Calculated properties

Li$_{2}$CrF$_{6}$ in P4$_{2}$/mnm, Zn atom occupying a Li lattice site, 1 out of 8 by PBE0 → calculated energy of the lowest unoccupied state relative to the highest occupied state 2.353 eV, total spin magnetic moment of the cell 9 μB, maximum site-projected spin moment 2.574 μB
NaCuZr$_{2}$F$_{11}$ in P$\bar{1}$, neutral F vacancy defect (site 5 of 6), 30-atom cell, chemical potentials of the pure elements by r2SCAN meta-GGA → E$_{f}$ 4.8 eV
Ni$_{7}$GaAs$_{2}$ in I4/mmm, (100)-oriented surface, 7.2 Å thick layer by r²SCAN+rVV10 (remark: doubtful: the cells may differ in a second way, such as a distortion that only some of them made, so their differences needn't come from the stated change) → E$_{surf}$ 1.8 J/m²
Nb$_{2}$Pd in P4/nmm, Ag atom occupying a Pd lattice site, 1 out of 8 by r²SCAN+D3(BJ)-ATM → density of states within about 0.4 eV of the Fermi energy 0.782 states/eV per atom
NbV$_{2}$ in Fd$\bar{3}$m by HISS+SOC (remark: doubtful: the average over energy may be far from the value at the Fermi level itself, and can even change the other way) → density of states within about 0.4 eV of the Fermi energy 0.997 states/eV per atom
V$_{2}$AgO$_{6}$ in P$\bar{1}$, (110)-oriented surface, 9.9 Å thick layer by DFT (PBEsol) → electron affinity χ 6.5 eV
Ba2Ir3O9 in I23 by DFT-LDA → density of states within about 0.4 eV of the Fermi energy 0.565 states/eV per atom
Sc$_{4}$IrCoNi$_{2}$ in R$\bar{3}$m, (11$\bar{2}$0)-oriented surface, 4.4 Å thick layer by HSE06 hybrid DFT → calculated electronic band gap 0.0 eV
HfZrNbN$_{3}$ in P$\bar{6}$m2, neutral N vacancy defect (next to 3 Nb and 3 Zr), 48-atom cell, chemical potentials of the pure elements by r²SCAN+SOC (remark: doubtful: it includes the strain energy of another functional's geometry) → E$_{f}$ 3.4 eV
MgZn2Hg2Se2Te3 in P1 by PET-MAD-S 1.6+D3(BJ) (machine-learned potential) → volume per atom 29 A^3/atom
Li$_{2}$RuBr$_{6}$ in P$\bar{3}$1m, 2D form, N = 2 layers by r²SCAN+D3(BJ)-ATM (remark: doubtful: the run may have ended in a false, metastable or unconverged electronic or spin state) → cleavage energy E$_{cl}$ 0.2 J/m²
ZrSnS4 in Pmn21, sheet, 2 layers by r²SCAN+rVV10 → mean nearest-neighbour (NN) spacing 2.557 angstrom, distance between the outermost atomic planes 8.899 angstrom, avg. interlayer spacing 5.980 angstrom
Hf$_{2}$RhAl$_{3}$ in R$\bar{3}$m, neutral antisite Rh on the Hf sublattice, 24-atom cell, chemical potentials of the pure elements by PET-MAD-S 1.6 (machine-learned potential) → E$_{f}$ -0.1 eV
Mg$_{3}$Sc$_{4}$Ru in P4/mmm, neutral interstitial H atom, 32-atom simulation cell by DFT-LDA → density of states within about 0.4 eV of the Fermi energy 0.876 states/eV per atom
PtPd$_{2}$Ag$_{6}$ in C2/m, (100)-oriented surface, 12.7 Å thick layer by r2SCAN meta-GGA → E$_{surf}$ 1.3 J/m²
Hg$_{3}$STe$_{2}$ in Cmc2$_{1}$, (100)-oriented surface, 13.4 Å thick layer by r²SCAN+SOC (remark: doubtful: it includes the strain energy of another functional's geometry) → E$_{surf}$ 0.1 J/m²
ScTiIrNi in F$\bar{4}$3m, (110)-oriented surface, 4.4 Å thick layer by DFT (PBEsol) → calculated electronic band gap 0.0 eV
BaRuPtO$_{6}$ in P312, neutral O vacancy defect, 27-atom cell, chemical potentials of the pure elements by SevenNet-l3i5 (machine-learned potential) → E$_{f}$ 1.8 eV
CaY8 in I4/mmm, neutral N interstitial, 27-atom cell by r2SCAN meta-GGA → density of states within about 0.4 eV of the Fermi energy 1.540 states/eV per atom
Ni$_{4}$Pt$_{4}$Cu in I4/mmm by DFT (PBEsol) → net magnetization 0.4 Bohr magnetons per atom
RbCl (rubidium chloride) in R3m, S atom occupying a Cl lattice site (site 2 of 2), 12.5% S doping by HSE06 hybrid DFT → calculated maximum gap around the Fermi energy 2.688 eV, calculated energy of the lowest unoccupied state relative to the highest occupied state 2.002 eV, total spin magnetic moment of the cell 1 μB; vs measured: undoped RbCl (rocksalt, Fm-3m): band gap = 8.2 eV (80 K, direct, Γ15(3/2)-Γ1 interband threshold, optical absorption)
La$_{5}$In$_{2}$As in I4/mcm, neutral La vacancy defect (14-fold site), 32-atom cell, chemical potentials of the pure elements by HSE06 hybrid DFT (remark: doubtful: it includes the strain energy of another functional's geometry) → E$_{f}$ 1.4 eV
PdAuSnSb, (11-20) film, about 8 Å thick by r2SCAN meta-GGA → electron work function 4.7 eV
YNiCu, (110) film, about 9 Å thick (on the ordered crystal's own axes), with Au for the outermost Cu by mBEEF → density of states within about 0.2 eV of the Fermi energy 0.607 states/eV per atom